Relaxed structures from a DFT study of interstitial O near the interface of amorphous HfO2 on amorphous In2O3

They can include metastable forms and reference structures, such as a clean host or a free molecule. Learned potentials proposed many of the starting structures, and made any amorphous part.

A periodic cell (Hf40In52O159, charge +1, net moment 1 μB), relaxed in r2SCAN:
251
Lattice="11 0 0 0 11 0 0 0 26.2338" pbc="T T T"
Hf 7.889 7.947 0.241
Hf 5.632 5.485 0.316
O 9.699 7.08 0.277
O 10.937 4.541 0.415
In 1.798 5.598 0.447
O 3.894 6.374 0.444
O 0.97 0.876 0.557
O 5.194 9.597 0.612
In 9.774 0.205 0.677
O 7.677 0.893 0.811
O 2.673 3.664 0.982
O 2.539 9.748 1.083
In 0.706 2.882 1.392
In 3.712 8.137 1.44
In 5.668 0.47 1.488
O 3.719 1.326 1.627
O 6.634 7.057 1.573
O 8.699 9.324 1.651
In 10.84 8.334 1.846
O 9.858 1.973 1.948
O 1.702 7.255 2.022
In 7.904 2.882 2.059
O 5.534 4.633 2.11
In 2.058 0.207 2.461
O 6.066 2.111 2.719
In 4.148 3.12 2.713
O 0.998 4.797 2.919
O 0.199 10.157 3.069
O 8.19 4.696 3.188
O 1.304 1.98 3.308
In 7.487 9.283 3.292
In 6.375 6.02 3.444
O 4.289 7.471 3.39
O 5.641 10.282 3.356
In 10.127 5.34 3.609
O 10.142 7.449 3.7
In 2.34 6.399 3.821
In 10.239 1.452 3.979
O 8.216 2.001 4.133
O 3.476 4.534 4.198
O 7.175 7.644 4.427
O 2.675 10.563 4.504
In 6.329 0.983 4.633
O 4.296 2.031 4.68
In 1.557 3.601 4.668
O 10.403 3.458 4.825
In 4.265 9.076 4.825
In 0.789 9.566 5.031
O 7.943 10.436 4.956
O 2.259 8.037 5.252
In 8.201 3.704 5.404
O 6.354 5.087 5.407
O 1.284 5.583 5.604
In 8.941 7.568 5.559
O 10.726 0.446 5.714
O 9.24 5.549 5.732
In 4.773 3.737 5.841
In 3.179 0.88 6.147
O 6.66 2.477 6.243
O 5.099 10.74 6.211
O 1.804 2.567 6.458
O 10.382 8.845 6.486
O 4.629 7.953 6.623
In 9.004 10.513 6.692
In 10.78 4.864 6.987
In 2.627 6.736 6.975
In 6.011 6.367 7.16
O 7.633 7.857 7.186
O 4.164 5.223 7.259
O 4.189 2.342 7.49
O 9.667 3.096 7.499
In 0.305 1.589 7.554
O 1.877 10.912 7.645
In 5.994 1.384 7.881
In 5.698 9.367 7.896
O 7.4 10.777 8.081
O 1.547 4.999 8.161
O 10.117 0.092 8.42
O 10.053 6.196 8.535
O 1.639 7.675 8.528
In 2.958 3.605 8.561
O 7.246 5.164 8.607
In 0.407 9.319 8.604
O 4.695 10.969 9.034
In 8.219 7.173 9.121
O 5.931 7.668 9.101
In 8.648 3.513 9.33
O 1.461 2.19 9.39
In 2.658 0.376 9.634
O 6.615 2.391 9.612
O 9.573 8.817 9.656
In 0.89 6.07 9.797
In 8.617 10.801 9.991
O 10.343 4.534 10.055
O 4.01 4.213 10.2
In 6.001 4.486 10.192
O 1.369 9.979 10.445
O 9.348 1.863 10.609
O 6.674 10.008 10.831
In 5.578 0.82 10.881
In 0.324 2.886 11.093
O 7.899 7.337 11.199
O 3.521 7.424 11.215
In 5.644 8.018 11.165
O 3.603 1.161 11.348
O 7.799 4.277 11.301
O 1.643 4.743 11.498
O 0.477 7.174 11.473
O 5.716 5.924 11.724
In 9.695 8.273 11.801
In 1.995 8.631 11.91
In 3.65 5.432 11.995
O 9.058 10.302 12.02
In 8.275 2.611 12.427
O 6.753 1.193 12.496
In 7.648 5.884 12.745
O 0.957 1.608 12.751
O 10.226 3.699 12.822
In 0.207 5.529 12.959
In 3.031 2.257 13.053
O 4.455 3.716 13.111
O 5.833 8.684 13.175
In 7.205 10.256 13.209
O 0.22 9.053 13.288
O 9.489 6.807 13.399
In 10.439 10.967 13.405
O 3.154 9.109 13.556
O 9.279 1.604 14.007
O 3.963 6.116 14.143
O 7.213 3.52 14.163
O 1.594 3.971 14.196
O 3.661 1.04 14.607
Hf 0.139 2.668 14.601
O 6.685 6.055 14.575
O 8.794 9.387 14.621
O 0.778 6.456 14.747
Hf 4.547 8.123 14.729
Hf 5.403 4.337 14.808
In 2.265 10.46 14.84
O 6.905 0.378 15.134
O 0.514 0.567 15.147
Hf 10.457 8.051 15.129
Hf 2.438 5.534 15.52
Hf 7.949 2.23 15.606
O 9.698 3.674 15.622
O 1.223 8.849 15.705
O 6.231 8.472 15.813
O 3.594 3.879 15.912
O 3.895 9.772 16.074
Hf 4.946 0.644 16.193
O 5.911 2.629 16.246
O 9.223 6.556 16.247
O 3.366 7.205 16.329
Hf 7.155 6.854 16.452
Hf 8.088 10.093 16.467
O 9.154 0.85 16.573
O 0.904 2.477 16.59
O 5.706 5.372 16.707
O 10.046 9.357 16.859
Hf 9.411 4.762 17.276
Hf 0.103 0.795 17.401
O 1.752 5.077 17.362
Hf 2.278 8.535 17.385
O 8.062 3.249 17.455
O 6.271 10.747 17.476
O 3.677 1.188 17.624
Hf 2.585 3.143 17.644
O 7.847 8.387 17.748
O 1.53 10.436 17.853
Hf 6.261 3.998 17.997
O 0.666 7.495 18.102
O 7.664 5.627 18.235
O 4.414 3.463 18.541
O 10.623 4.461 18.775
Hf 9.918 8.62 18.782
O 8.511 10.391 18.789
O 1.505 1.689 18.939
O 10.085 1.576 19.038
Hf 6.596 9.679 19.109
O 3.179 9.066 19.183
Hf 1.23 5.831 19.349
O 5.861 7.841 19.349
Hf 2.942 0.165 19.364
O 3.159 6.302 19.54
O 2.15 3.902 19.629
O 9.07 7.191 19.877
O 4.985 10.708 19.918
Hf 0.247 2.934 20.13
O 6.159 4.446 20.077
Hf 7.157 6.386 20.213
O 10.524 9.893 20.215
Hf 8.966 0.582 20.426
Hf 4.12 3.664 20.515
Hf 4.052 7.69 20.489
O 7.234 1.789 20.601
O 0.529 7.397 20.618
O 3.688 1.704 20.772
O 7.239 10.232 21.029
O 0.305 4.889 21.178
O 8.468 5.093 21.238
O 1.939 10.755 21.197
O 9.604 2.461 21.372
Hf 5.661 0.76 21.54
O 5.482 6.636 21.473
Hf 0.861 9.081 21.686
Hf 7.481 3.478 21.839
Hf 9.924 6.501 21.799
O 1.112 2.447 21.975
O 3.224 4.72 21.969
O 7.831 7.531 21.981
O 2.804 8.078 22.019
O 5.399 2.836 22.153
O 9.356 0.086 22.376
O 10.031 8.485 22.582
O 4.269 10.95 22.73
Hf 2.499 1.068 22.793
Hf 8.057 9.521 22.862
Hf 1.355 4.414 22.996
O 6.475 4.803 23.142
O 0.717 6.451 23.172
Hf 10.236 1.745 23.302
Hf 6.464 6.839 23.359
O 6.098 8.864 23.413
O 6.809 0.335 23.505
O 8.242 2.811 23.571
Hf 4.478 4.388 23.598
O 0.839 0.579 23.838
O 3.015 2.823 23.786
O 1.139 9.019 23.783
O 9.316 6.196 23.865
O 4.562 6.434 23.946
O 10.824 3.591 24.019
Hf 2.639 7.301 23.968
O 2.512 5.201 24.503
Hf 5.005 10.28 24.53
Hf 10.521 7.805 24.623
O 8.581 8.825 24.724
O 3.146 0.457 24.864
O 3.477 8.924 24.891
O 9.333 1.052 25.035
Hf 7.42 1.721 25.107
In 9.388 4.635 25.252
O 6.966 6.47 25.347
O 5.011 3.871 25.493
Hf 1.699 10.17 25.457
O 5.483 1.108 25.612
O 1.315 7.342 25.594
In 3.561 2.26 25.86
O 6.342 9.369 25.965
O 7.824 3.58 26.218
O 10.84 9.49 26.195

A periodic cell (Hf40In52O159, charge -2), relaxed in r2SCAN:
251
Lattice="11 0 0 0 11 0 0 0 26.2338" pbc="T T T"
O 6.004 9.483 0.122
Hf 7.607 8.135 0.294
O 0.785 0.91 0.395
Hf 5.627 5.399 0.376
In 1.748 5.46 0.392
O 3.865 6.293 0.421
O 10.638 4.526 0.489
O 9.541 7.129 0.467
In 9.636 0.242 0.621
O 7.566 0.889 0.718
O 2.487 3.577 0.91
O 1.764 9.499 1.056
In 3.418 8.108 1.265
In 0.585 2.777 1.51
In 5.519 0.072 1.564
O 3.584 1.26 1.552
O 6.629 6.931 1.566
O 8.688 9.439 1.605
In 10.923 8.508 1.773
O 9.755 1.848 2.028
In 7.755 2.779 2.017
O 1.601 7.008 1.971
O 5.488 4.505 2.144
In 9.921 5.603 2.285
O 3.941 9.726 2.376
In 2.156 0.015 2.565
O 5.939 1.882 2.578
In 4.105 2.97 2.729
O 0.688 4.585 2.893
O 8.198 4.681 3.008
O 0.219 10.124 3.234
O 1.239 1.797 3.333
In 6.179 6.109 3.439
O 4.258 7.126 3.358
O 10.056 7.389 3.425
In 7.861 9.301 3.47
O 6.034 10.248 3.588
In 2.252 6.227 3.776
O 8.106 2.056 4.018
In 10.076 1.196 4.124
O 3.278 4.356 4.141
O 7.341 7.583 4.392
In 4.31 8.976 4.457
In 1.331 3.474 4.647
In 6.356 1.061 4.663
O 4.361 2.037 4.701
O 2.792 10.562 4.712
O 8.476 10.625 4.901
In 8.193 3.837 5.115
O 2.304 7.939 5.134
O 10.31 3.137 5.213
In 0.946 9.596 5.185
O 6.269 5.163 5.308
In 9.178 7.363 5.427
O 1.182 5.529 5.545
In 4.737 3.794 5.825
O 10.869 0.34 5.864
O 9.01 5.467 6.028
O 6.736 2.655 6.21
In 3.313 0.913 6.259
O 5.363 0.075 6.375
O 4.858 8.181 6.394
O 1.882 2.556 6.497
O 10.557 8.652 6.466
In 9.052 10.196 6.835
In 10.719 4.703 6.88
In 2.517 6.665 6.86
In 6.035 6.502 7.036
O 4.161 5.387 7.132
O 7.886 8.161 7.064
O 4.288 2.477 7.536
In 0.351 1.546 7.576
O 2.001 10.871 7.719
In 5.748 9.521 7.817
In 6.166 1.541 7.876
O 9.925 3.071 7.944
O 1.507 4.981 8.101
O 7.512 10.849 8.198
O 10.211 0.004 8.478
O 1.696 7.666 8.474
In 2.913 3.596 8.578
O 7.203 5.3 8.559
O 9.877 5.987 8.581
In 0.559 9.358 8.627
In 8.252 7.288 8.985
O 6.031 7.797 8.979
O 4.747 0.006 9.075
O 1.545 2.12 9.436
In 9.048 4.093 9.48
In 0.706 6.142 9.592
In 2.757 0.359 9.703
O 6.533 2.384 9.731
O 9.719 8.767 9.668
O 4.048 4.401 10.068
In 6.073 4.441 10.098
In 8.703 10.849 10.056
O 1.472 9.932 10.494
O 10.768 4.53 10.625
O 9.436 1.79 10.736
In 5.585 0.853 10.911
O 6.671 10.001 10.926
O 7.962 7.323 11.131
In 5.742 8.006 11.111
In 0.403 2.608 11.191
O 7.925 4.288 11.277
O 3.66 7.407 11.269
O 3.615 1.175 11.447
O 0.676 7.026 11.445
O 5.814 5.883 11.671
In 9.807 8.18 11.723
In 2.085 8.559 11.916
O 2.022 4.163 11.959
In 3.767 5.38 11.968
O 9.053 10.169 12.083
In 8.343 2.572 12.435
O 6.789 1.192 12.529
In 0.297 5.284 12.744
In 7.687 5.889 12.709
O 0.943 1.395 12.896
O 10.261 3.525 13.025
In 2.979 2.398 13.081
O 4.617 3.669 13.139
O 5.88 8.592 13.215
O 0.249 8.941 13.225
In 7.174 10.235 13.185
O 9.585 6.697 13.303
In 10.396 10.828 13.515
O 3.155 9.069 13.605
O 9.221 1.464 14.076
O 7.274 3.503 14.173
O 4.04 6.05 14.176
O 1.622 3.759 14.466
O 0.894 6.323 14.521
O 3.625 1.05 14.629
O 6.8 6.025 14.583
Hf 0.114 2.528 14.705
Hf 4.556 8.063 14.737
Hf 5.47 4.312 14.807
O 8.92 9.248 14.795
In 2.24 10.446 14.836
Hf 10.514 7.793 14.962
O 6.899 0.281 15.154
O 0.463 0.441 15.27
Hf 2.466 5.44 15.505
Hf 7.924 2.183 15.615
O 9.669 3.567 15.707
O 1.12 8.752 15.701
O 6.176 8.392 15.897
O 3.661 3.856 15.984
O 3.853 9.738 16.082
Hf 4.92 0.613 16.175
O 5.905 2.587 16.24
O 9.309 6.483 16.229
O 3.334 7.163 16.319
Hf 7.207 6.835 16.451
Hf 8.147 10.085 16.545
O 9.095 0.879 16.655
O 0.86 2.371 16.713
O 5.734 5.385 16.712
O 10.151 9.68 17.191
Hf 9.384 4.693 17.3
O 1.722 5.04 17.35
Hf 2.26 8.5 17.351
Hf 0.044 0.642 17.492
O 8 3.22 17.507
O 6.237 10.684 17.477
O 3.677 1.168 17.64
Hf 2.558 3.073 17.629
O 7.97 8.354 17.736
O 1.635 10.406 17.831
Hf 6.221 3.996 18.005
O 0.652 7.458 18.12
O 7.664 5.618 18.257
O 4.394 3.417 18.574
O 10.594 4.421 18.795
Hf 9.965 8.595 18.878
O 8.382 10.387 18.906
O 1.47 1.585 19.036
O 10.031 1.53 19.103
Hf 6.518 9.663 19.133
O 3.177 8.988 19.183
Hf 1.197 5.788 19.337
O 5.835 7.801 19.335
Hf 2.922 0.11 19.363
O 2.105 3.845 19.608
O 3.129 6.22 19.594
O 9.018 7.181 19.948
O 4.941 10.706 19.934
Hf 0.213 2.884 20.132
O 6.125 4.437 20.097
Hf 7.12 6.379 20.232
O 10.494 9.905 20.288
Hf 8.876 0.581 20.471
Hf 4.075 3.631 20.528
Hf 4.002 7.64 20.514
O 0.468 7.417 20.603
O 7.164 1.778 20.65
O 3.642 1.675 20.827
O 7.112 10.204 21.104
O 0.264 4.882 21.165
O 1.938 10.681 21.211
O 8.419 5.092 21.289
O 9.533 2.473 21.404
O 5.451 6.632 21.481
Hf 5.594 0.733 21.594
Hf 0.833 9.053 21.743
Hf 9.877 6.499 21.827
Hf 7.413 3.483 21.861
O 1.064 2.44 21.968
O 3.163 4.685 21.966
O 7.757 7.546 22.02
O 2.771 8.04 22.063
O 5.348 2.831 22.189
O 9.251 0.084 22.413
O 9.981 8.484 22.644
Hf 2.46 1.039 22.777
O 4.216 10.893 22.764
Hf 7.979 9.512 22.898
Hf 1.3 4.402 22.971
O 0.666 6.433 23.14
O 6.405 4.813 23.172
Hf 10.156 1.748 23.307
Hf 6.402 6.843 23.407
O 6.736 0.333 23.548
O 6.002 8.86 23.523
O 8.18 2.902 23.622
Hf 4.41 4.386 23.615
O 0.737 0.535 23.732
O 2.956 2.791 23.78
O 1.131 8.96 23.826
O 9.239 6.166 23.887
O 4.466 6.443 23.894
O 10.803 3.576 24.047
Hf 2.559 7.296 24.04
O 2.45 5.181 24.49
Hf 4.937 10.229 24.625
Hf 10.39 7.785 24.695
O 8.394 8.71 24.713
O 3.037 0.392 24.831
O 9.212 1.121 24.997
Hf 7.248 1.727 25.133
In 9.2 4.512 25.135
O 3.41 8.86 25.18
O 6.843 6.524 25.377
Hf 1.462 10.274 25.44
O 4.926 3.826 25.483
O 5.342 1.044 25.628
O 1.144 7.188 25.605
In 3.477 2.204 25.856
O 10.559 9.525 25.919
O 7.616 3.625 26.221

A periodic cell (Hf40In52O159, charge -1, net moment 1 μB), relaxed in r2SCAN:
251
Lattice="11 0 0 0 11 0 0 0 26.2338" pbc="T T T"
O 6.022 9.503 0.11
Hf 7.623 8.151 0.277
Hf 5.708 5.369 0.353
In 1.783 5.484 0.379
O 3.928 6.266 0.415
O 0.863 0.869 0.504
O 10.649 4.548 0.489
O 9.548 7.136 0.474
In 9.678 0.24 0.648
O 7.595 0.929 0.722
O 2.49 3.6 0.918
O 2.001 9.517 1.11
In 3.55 8.04 1.331
In 5.584 0.176 1.456
In 0.59 2.822 1.502
O 3.613 1.303 1.559
O 6.632 6.951 1.566
O 8.645 9.467 1.604
In 10.973 8.495 1.783
O 9.76 1.894 2.009
In 7.758 2.814 2.022
O 1.641 7.035 1.965
O 5.516 4.501 2.142
In 9.909 5.622 2.276
O 4.057 9.802 2.305
In 2.113 0.115 2.532
O 5.963 1.877 2.615
In 4.12 2.996 2.743
O 0.693 4.634 2.903
O 8.194 4.703 3.017
O 0.215 10.136 3.177
O 1.209 1.85 3.348
O 4.245 7.198 3.35
In 6.169 6.106 3.434
O 10.058 7.403 3.429
In 7.777 9.28 3.431
O 5.871 10.17 3.543
In 2.205 6.24 3.787
O 8.103 2.072 4.022
In 10.074 1.292 4.101
O 3.286 4.39 4.142
O 7.301 7.585 4.396
In 4.243 8.959 4.596
O 2.747 10.561 4.641
In 6.345 1.028 4.669
O 4.339 2.03 4.693
In 1.331 3.515 4.663
O 8.24 10.626 4.906
In 8.165 3.841 5.138
O 2.273 7.955 5.145
In 0.89 9.606 5.148
O 10.3 3.186 5.201
O 6.251 5.152 5.304
In 9.137 7.357 5.42
O 1.185 5.547 5.567
O 10.752 0.332 5.811
In 4.725 3.776 5.835
O 8.982 5.471 6.044
In 3.271 0.902 6.231
O 6.701 2.619 6.209
O 5.29 10.996 6.33
O 10.493 8.672 6.423
O 1.841 2.524 6.47
O 4.769 8.11 6.475
In 8.981 10.2 6.802
In 10.704 4.724 6.894
In 2.544 6.666 6.884
In 6.036 6.462 7.073
O 7.831 8.123 7.065
O 4.16 5.349 7.153
O 4.244 2.441 7.525
In 0.308 1.535 7.555
O 1.946 10.856 7.67
In 5.715 9.488 7.846
In 6.114 1.509 7.879
O 9.897 3.07 7.915
O 1.507 4.968 8.103
O 7.461 10.832 8.18
O 10.161 10.993 8.44
O 1.655 7.662 8.455
In 2.9 3.578 8.601
O 7.198 5.271 8.57
O 9.87 5.979 8.586
In 0.513 9.35 8.613
In 8.24 7.271 8.995
O 6.017 7.767 9
O 4.715 10.991 9.059
O 1.516 2.098 9.417
In 9.042 4.061 9.485
In 0.702 6.127 9.595
In 2.726 0.343 9.68
O 6.503 2.359 9.725
O 9.689 8.768 9.663
In 8.672 10.839 10.05
O 4.043 4.388 10.074
In 6.067 4.418 10.116
O 1.453 9.914 10.47
O 10.764 4.51 10.616
O 9.418 1.787 10.714
In 5.559 0.838 10.917
O 6.659 9.996 10.907
O 7.956 7.31 11.138
In 5.736 7.99 11.126
In 0.394 2.591 11.193
O 7.918 4.271 11.277
O 3.649 7.396 11.265
O 3.587 1.166 11.426
O 0.663 7.019 11.441
O 5.809 5.868 11.681
In 9.797 8.176 11.723
In 2.075 8.553 11.909
O 2.015 4.153 11.95
In 3.759 5.372 11.973
O 9.043 10.167 12.08
In 8.336 2.556 12.434
O 6.776 1.181 12.526
In 0.293 5.273 12.741
In 7.688 5.87 12.713
O 0.938 1.382 12.895
O 10.258 3.512 13.018
In 2.974 2.389 13.075
O 4.61 3.659 13.139
O 5.875 8.593 13.214
O 0.245 8.935 13.217
In 7.17 10.231 13.187
O 9.583 6.686 13.303
In 10.383 10.813 13.528
O 3.151 9.06 13.598
O 9.216 1.457 14.075
O 7.271 3.499 14.168
O 4.039 6.044 14.177
O 1.621 3.753 14.461
O 0.895 6.316 14.516
O 3.627 1.044 14.625
O 6.798 6.021 14.584
Hf 0.115 2.522 14.702
Hf 4.552 8.06 14.739
Hf 5.467 4.308 14.804
O 8.923 9.248 14.791
In 2.238 10.443 14.824
Hf 10.516 7.783 14.956
O 6.897 0.279 15.155
O 0.464 0.438 15.271
Hf 2.465 5.436 15.504
Hf 7.925 2.183 15.614
O 9.672 3.566 15.702
O 1.118 8.748 15.698
O 6.178 8.39 15.894
O 3.659 3.851 15.985
O 3.849 9.734 16.08
Hf 4.922 0.608 16.173
O 5.907 2.584 16.242
O 9.312 6.482 16.229
O 3.333 7.159 16.318
Hf 7.207 6.832 16.446
Hf 8.147 10.083 16.541
O 9.095 0.878 16.656
O 0.861 2.369 16.714
O 5.737 5.381 16.712
O 10.152 9.68 17.188
Hf 9.394 4.69 17.297
Hf 2.261 8.503 17.344
O 1.72 5.036 17.351
Hf 0.045 0.642 17.49
O 8.007 3.221 17.504
O 6.239 10.68 17.479
O 3.679 1.164 17.642
Hf 2.561 3.071 17.627
O 7.972 8.354 17.74
O 1.634 10.405 17.836
Hf 6.226 3.991 18.001
O 0.656 7.459 18.123
O 7.67 5.617 18.255
O 4.398 3.416 18.573
O 10.596 4.421 18.805
Hf 9.967 8.595 18.868
O 8.392 10.389 18.913
O 1.474 1.584 19.042
O 10.035 1.532 19.107
Hf 6.529 9.666 19.135
O 3.18 8.987 19.184
Hf 1.204 5.785 19.333
O 5.845 7.803 19.342
Hf 2.925 0.112 19.36
O 2.108 3.843 19.613
O 3.14 6.208 19.593
O 9.035 7.171 19.948
O 4.949 10.71 19.933
Hf 0.218 2.883 20.134
O 6.141 4.431 20.097
Hf 7.137 6.375 20.214
O 10.504 9.899 20.287
Hf 8.89 0.581 20.477
Hf 4.08 3.638 20.523
Hf 4.01 7.636 20.501
O 0.485 7.408 20.61
O 7.179 1.781 20.655
O 3.651 1.68 20.831
O 7.126 10.213 21.115
O 0.272 4.88 21.179
O 1.943 10.69 21.225
O 8.424 5.099 21.303
O 9.543 2.476 21.414
O 5.465 6.619 21.472
Hf 5.602 0.743 21.579
Hf 0.841 9.053 21.734
Hf 9.893 6.5 21.825
Hf 7.428 3.483 21.862
O 1.061 2.426 21.986
O 3.168 4.688 21.969
O 7.776 7.554 22.026
O 2.783 8.048 22.056
O 5.36 2.838 22.189
O 9.285 0.085 22.423
O 9.999 8.48 22.644
Hf 2.475 1.04 22.783
O 4.239 10.899 22.766
Hf 8.014 9.508 22.899
Hf 1.312 4.404 22.975
O 6.425 4.802 23.199
O 0.683 6.441 23.154
Hf 10.196 1.748 23.31
Hf 6.4 6.835 23.377
O 6.764 0.345 23.562
O 8.215 2.909 23.632
Hf 4.42 4.385 23.609
O 6.059 8.859 23.551
O 0.776 0.547 23.795
O 2.961 2.799 23.781
O 1.129 8.976 23.833
O 9.267 6.185 23.902
O 4.472 6.448 23.877
Hf 2.577 7.301 24.02
O 10.823 3.579 24.063
O 2.463 5.188 24.495
Hf 4.971 10.24 24.611
Hf 10.416 7.786 24.698
O 8.495 8.803 24.753
O 3.079 0.409 24.851
O 9.26 1.132 25.027
Hf 7.292 1.73 25.109
In 9.216 4.52 25.13
O 3.431 8.877 25.128
O 6.867 6.556 25.358
O 4.925 3.831 25.483
Hf 1.559 10.234 25.451
O 5.371 1.075 25.624
O 1.181 7.22 25.616
In 3.478 2.232 25.855
O 10.682 9.503 26.062
O 7.597 3.679 26.225

A periodic cell (Hf40In52O159), relaxed in r2SCAN:
251
Lattice="11 0 0 0 11 0 0 0 26.2338" pbc="T T T"
O 7.756 3.749 0.005
O 10.841 9.535 -0.002
Hf 7.626 8.15 0.171
In 1.957 5.556 0.331
O 9.491 7.188 0.258
O 5.798 9.396 0.284
O 0.035 4.591 0.407
Hf 5.843 5.306 0.351
O 4.144 6.3 0.358
In 9.825 0.318 0.583
O 1.06 0.836 0.575
O 7.707 0.949 0.71
O 2.736 3.631 0.982
O 2.796 9.663 1.107
In 5.738 0.273 1.421
In 4.232 8.133 1.36
In 0.768 2.943 1.466
O 3.787 1.23 1.602
O 6.681 7.026 1.63
O 8.541 9.421 1.622
O 2.314 7.034 1.837
O 9.903 2.028 1.877
In 10.473 8.428 1.856
In 7.911 2.845 2.092
O 5.601 4.519 2.168
In 2.113 0.127 2.452
O 1.248 7.671 2.628
O 6.107 1.941 2.667
In 4.205 2.986 2.741
O 1.028 4.844 2.95
O 0.109 10.275 3.097
O 8.229 4.66 3.163
O 1.405 1.961 3.286
O 5.673 10.119 3.264
O 4.423 7.397 3.43
In 7.52 9.071 3.371
In 6.423 5.931 3.509
In 10.142 5.378 3.625
O 9.766 7.509 3.674
In 10.301 1.344 3.898
In 2.504 6.322 3.89
O 8.267 1.896 4.089
O 3.517 4.412 4.221
O 2.697 10.494 4.476
In 6.374 0.865 4.591
O 7.061 7.551 4.612
O 4.377 1.921 4.678
O 10.413 3.376 4.705
In 1.533 3.582 4.696
In 4.312 8.983 4.857
In 0.831 9.516 5.003
O 7.935 10.338 4.967
O 2.323 7.987 5.307
In 8.317 3.562 5.444
O 6.425 4.956 5.457
O 1.291 5.556 5.62
O 10.76 0.44 5.711
O 9.282 5.488 5.682
In 8.918 7.507 5.692
In 4.829 3.635 5.853
In 3.215 0.805 6.134
O 6.73 2.336 6.221
O 5.119 10.622 6.178
O 10.407 8.841 6.45
O 1.864 2.519 6.452
O 4.643 7.859 6.681
In 9.043 10.525 6.668
In 2.656 6.702 7.048
In 10.766 4.933 7.073
In 6.034 6.285 7.172
O 4.193 5.135 7.258
O 7.59 7.862 7.251
O 9.661 3.078 7.409
In 0.348 1.557 7.534
O 4.23 2.269 7.488
O 1.91 10.849 7.61
In 6.033 1.312 7.877
In 5.758 9.273 7.905
O 7.438 10.723 8.084
O 1.594 5 8.172
O 10.109 6.474 8.336
O 10.153 0.064 8.409
In 2.985 3.567 8.543
O 7.301 5.111 8.603
O 1.727 7.674 8.621
In 0.385 9.23 8.588
O 4.732 10.896 9.019
In 8.282 7.125 9.13
O 5.945 7.584 9.15
In 8.697 3.445 9.314
O 1.522 2.125 9.366
In 2.68 0.299 9.591
O 6.643 2.344 9.604
In 0.727 6.04 9.748
O 9.575 8.831 9.716
O 10.455 4.328 9.933
In 8.639 10.771 9.996
O 4.052 4.143 10.199
In 6.042 4.453 10.185
O 1.35 9.963 10.449
O 9.34 1.774 10.624
In 5.599 0.77 10.859
O 6.698 9.966 10.856
In 0.356 2.871 11.071
O 7.926 7.274 11.217
In 5.689 7.966 11.194
O 3.619 1.076 11.329
O 7.85 4.244 11.28
O 3.574 7.41 11.275
O 1.663 4.722 11.522
O 0.463 7.14 11.473
O 5.741 5.855 11.757
In 9.689 8.256 11.832
In 1.999 8.589 11.871
In 3.653 5.397 11.956
O 9.038 10.281 12.07
In 8.281 2.569 12.405
O 6.723 1.184 12.507
O 0.977 1.605 12.737
O 10.227 3.676 12.846
In 7.686 5.812 12.763
In 3.061 2.204 12.995
In 0.23 5.502 12.967
O 4.425 3.698 13.126
O 5.824 8.676 13.202
In 7.197 10.249 13.224
In 10.502 0.01 13.31
O 0.201 9.056 13.296
O 9.503 6.781 13.426
O 3.115 9.09 13.556
O 9.266 1.579 14.004
O 7.201 3.539 14.134
O 1.558 3.994 14.236
O 3.984 6.097 14.168
O 3.648 1.03 14.595
Hf 0.119 2.677 14.597
O 6.716 6.057 14.588
O 0.788 6.489 14.739
Hf 4.517 8.114 14.721
O 8.728 9.301 14.689
Hf 5.381 4.359 14.796
In 2.239 10.457 14.822
O 6.886 0.383 15.139
O 0.496 0.572 15.127
Hf 10.438 8.055 15.127
Hf 2.421 5.541 15.52
Hf 7.924 2.247 15.583
O 9.674 3.677 15.619
O 1.188 8.872 15.721
O 3.577 3.887 15.927
O 6.154 8.461 15.861
O 3.852 9.786 16.082
Hf 4.92 0.651 16.185
O 5.889 2.644 16.228
O 9.235 6.577 16.269
O 3.332 7.216 16.331
Hf 7.143 6.876 16.442
Hf 8.078 10.118 16.48
O 9.12 0.885 16.578
O 0.873 2.473 16.598
O 5.684 5.397 16.704
O 10.059 9.467 16.91
Hf 9.391 4.773 17.261
Hf 0.066 0.778 17.387
O 8.027 3.272 17.44
O 1.713 5.091 17.36
Hf 2.263 8.557 17.375
O 6.242 10.76 17.476
O 3.655 1.207 17.617
Hf 2.554 3.156 17.633
O 7.859 8.413 17.747
O 1.516 10.452 17.869
Hf 6.23 4.019 17.984
O 0.641 7.523 18.111
O 7.647 5.648 18.23
O 4.388 3.477 18.54
O 10.589 4.481 18.774
Hf 9.911 8.659 18.799
O 8.465 10.423 18.819
O 1.484 1.706 18.945
O 10.066 1.582 19.034
Hf 6.562 9.708 19.114
O 3.169 9.089 19.175
Hf 1.187 5.861 19.346
O 5.832 7.867 19.317
Hf 2.914 0.191 19.355
O 3.121 6.319 19.54
O 2.116 3.928 19.622
O 9.046 7.231 19.898
O 4.954 10.742 19.91
Hf 0.223 2.955 20.108
O 6.137 4.479 20.068
Hf 7.146 6.425 20.181
O 10.487 9.932 20.243
Hf 8.926 0.624 20.425
Hf 4.087 3.683 20.509
Hf 4.017 7.715 20.465
O 7.189 1.817 20.591
O 0.492 7.451 20.628
O 3.664 1.726 20.772
O 7.171 10.258 21.062
O 0.267 4.934 21.166
O 1.915 10.782 21.196
O 9.561 2.52 21.336
O 8.425 5.162 21.274
O 5.477 6.684 21.432
Hf 5.612 0.796 21.534
Hf 0.836 9.128 21.712
Hf 7.438 3.52 21.813
Hf 9.897 6.556 21.827
O 1.077 2.496 21.971
O 3.183 4.718 21.965
O 7.793 7.607 22.001
O 2.778 8.125 22.001
O 5.364 2.872 22.146
O 9.309 0.148 22.376
O 10.009 8.543 22.629
O 4.245 10.944 22.732
Hf 2.443 1.075 22.816
Hf 8.05 9.571 22.879
Hf 1.309 4.453 22.969
O 6.436 4.824 23.163
O 0.701 6.485 23.156
Hf 10.208 1.826 23.272
Hf 6.405 6.843 23.324
O 6.774 0.367 23.528
O 8.179 2.841 23.524
Hf 4.436 4.4 23.607
O 6.152 8.871 23.631
O 0.774 0.635 23.802
O 2.995 2.817 23.809
O 4.484 6.47 23.8
O 1.15 9.064 23.815
O 9.294 6.286 23.901
Hf 2.599 7.341 23.944
O 10.759 3.686 23.997
O 2.504 5.22 24.482
Hf 4.997 10.303 24.529
Hf 10.464 7.894 24.682
O 8.583 9.036 24.786
O 3.102 0.417 24.854
O 3.515 8.9 24.91
O 9.317 1.207 25.009
Hf 7.368 1.809 25.082
In 9.426 4.772 25.348
O 6.883 6.577 25.332
O 5.052 3.799 25.457
O 5.462 1.067 25.611
O 1.272 7.368 25.61
Hf 1.776 10.076 25.588
In 3.558 2.204 25.878
